calcium fluoroberyllate (I4₁/a, no. 88), shear strain of +3.6% between the [110] and [001] directions; PBE0; calculated E_gap: 11.12 eV
NaLi₂Ce₃S₆ (C2/m, no. 12); DFT-HSE06; calculated E_gap: 2.74 eV
GaAlAsSb (P3m1, no. 156), at a pressure of 4 GPa; DFT-HSE06; calculated E_gap: 1.07 eV
Rb₃YBr₆ (R-3, no. 148), keeping the Rb₃ScBr₆ lattice; DSH; calculated E_gap: 7.59 eV
Ca₈N₂Sb₂TeSe (Amm2, no. 38); DFT-HSE06; calculated E_gap: 1.50 eV
Pb₃GeSi₁₀ (R3m, no. 160); DFT-PBEsol; calculated E_gap: 0.00 eV
Ga₂Al₂PBi₃ (R3m, no. 160); DFT-r2SCAN; calculated E_gap: 0.00 eV
orthorhombic magnesium silicon nitride, (100) biaxial strain, ε_∥ = +2.25%, ε_⊥ = 0; DFT-HSE06; calculated E_gap: 5.13 eV [experiment: unstrained MgSiN2 (Pna21): band gap 5.6 eV (X-ray emission and absorption)]